First-principles data

Compound  System  Method  Remark  d_min(C_ads-Hf_surf) [Å]  Largest change in C-C bond length on adsorption [Å]  Largest C-H bond length change, adsorbed minus free molecule [Å]
C₂H₄ on the (001) face of fluorinated monoclinic HfO₂ with 7.6 bridging F/nm²  molecular adsorption, coverage 0.95 nm⁻²  r2SCAN+rVV10  one of several forms of this termination; the surface is metastable, as it has a lower form  2.90  0.009  0.004